Simulation summary

- a parallel bilayer of BN in Ab Bc stacking, under a vertical pressure of 1 GPa, sites lettered from the bottom, anions in capitals: rev-vdW-DF2 with spin-orbit coupling (remark: not checked against measurements) average electrostatic potential at the top-layer atoms relative to the bottom-layer atoms 160.0 mV
- an antiparallel bilayer of PtS2 in AbC AcB stacking, under a vertical pressure of 8 GPa, sites lettered from the bottom, anions in capitals: rev-vdW-DF2 with spin-orbit coupling (remark: not checked against measurements) average electrostatic potential at the top-layer atoms relative to the bottom-layer atoms 167.8 mV
- van der Waals stack of two oppositely oriented ZrSe2 monolayers in the AbC AcB arrangement, vertical pressure Pz = 8 GPa, site labels in bottom-up order, uppercase anions: HSE06 on r²SCAN+rVV10 geometries (remark: not checked against measurements) average electrostatic potential at the top-layer atoms relative to the bottom-layer atoms 35.5 mV
- α-In2Se3 homobilayer in the AcBbA BcCaB configuration with both tetrahedrally coordinated sides at the interface, with -1% biaxial strain applied, stacking notation starts at the bottom, capitals mark anions: rev-vdW-DF2 with spin-orbit coupling (remark: not checked against measurements; a layer's own planes slip at some shifts, so it may keep its form only by symmetry) average electrostatic potential at the top-layer atoms relative to the bottom-layer atoms -14.5 mV